DFT results

Compound	Space group	Case	Functional	Remark	Result
orthorhombic MgCuAl₂ (010)	#63	4.6 Å thick layer	DFT (r2SCAN)	doubtful	D(E) averaged from about 0.2 eV below to about 0.2 eV above E_F 0.402 states/eV per atom
CsK3I2Br2	I4/mmm	-	DFT (PBE)	-	calculated VBM–CBM gap 3.79 eV
rhombohedral ordered Al₀.₅Ga₁.₅O₃	#146	-	PBE+D3(BJ)	doubtful: it includes the strain energy of another functional's geometry	ΔE_f -2.17 eV atom⁻¹
AgCuIn4	I422	Mg substituting for Ag, 1 in 4	DFT (PBE)	-	lattice constant a 6.821 Å; unit cell dimension c 5.703 Å; average distance from the dopant site to its 10 nearest neighbors 2.936 Å; relative change in mean atomic volume 0.941 %